The (1 1 0) surface of SnPtSc2 (P4/mmm) (6.9 Å thick film) was studied in r2SCAN meta-GGA, where its DOS within ~0.2 eV of E_F equals 0.455 states/eV per atom.
Within r2SCAN meta-GGA, the I_Se defect in Co2CsSe2 (I4/mmm) (1 out of 10) (remark: doubtful) is found to have a substitutional energy of 0.6 eV.
Within SevenNet-l3i5 (machine-learned potential), the C_Se defect in palladium diselenide (Pa-3) (1 out of 16) is found to have a substitutional energy of 3.1 eV.
Ba5Se4Te (I4/m) was studied in PET-OMAD-S (machine-learned potential), where its formation energy from the elements equals -2.0 eV/atom.